Calculated properties

LAK on r2SCAN geometries run on a-Ga-Zn-O (cation ratio Ga:Zn = 1:2), Zn atom (bonded to 4 O at 1.90 to 2.15 Å), defect-free, melt-quenched sample 2 (remark: such values missed their lab check; a learned potential made the glass) finished: ⁶⁷Zn quadrupolar coupling constant C_Q = 28.0 MHz
DD-r2SCAN run on MgO in Fm-3m, Ge on Mg's site, in its lowest form at each charge (remark: not checked against measurements) finished: defect relaxation volume for q = 0 = 9.6 Å3, strain derivative of the formation energy in charge state 0 under tensile biaxial strain in the (001) plane = -151 meV/%, slope of defect formation energy vs. axial tensile strain, uniaxial stress in the [110] direction, q = 0 = -71 meV/%
PBEsol run on cluster of 6 Rh atoms on α-cristobalite SiO₂(101) with 4.9 surface F per nm², putative global minimum, unreacted with the surface (remark: the same calculation in r2SCAN+rVV10 missed its lab check) finished: energy per atom relative to the bulk metal = 2.87 eV, binding energy per atom relative to free atoms (positive = bound) = 3.81 eV
r2SCAN run on ordinary bond between two Si atoms near the boundary between SiO₂ and Si₀.₇₅Ge₀.₂₅(001) epitaxially strained to Si, distance into Si₀.₇₅Ge₀.₂₅ from interface 1: 1.4 Å, first coordination shell of 1 O and 3 Si (remark: one site in one model; shallow levels aren't counted) finished: q (E_VBM ≤ EF ≤ E_CBM, Si₀.₇₅Ge₀.₂₅) = 0.00 e